Computed values

The ligand transfer F* + Al(CH3)3 → CH3* + AlF(CH3)2, which hands CH3 to a top Al atom (originally bonded to 6 F) on 6-fold site of α-AlF₃(011̄2) (1.92 nm² surface cell) was studied in r²SCAN+rVV10 (remark: the saddle may be that of another motion), where its interatomic C-Al distance in the activated complex (bond made by the reaction) equals 3.33 angstrom, its interatomic Al-F distance in the activated complex (bond made by the reaction) equals 1.99 angstrom, its r(Al-C) at the TS, bond broken equals 2.00 angstrom, its r(F-Al) at the TS, bond broken equals 2.10 angstrom and its lower bound on the barrier's imaginary frequency along the reaction coordinate at the transition state equals 124 cm⁻¹.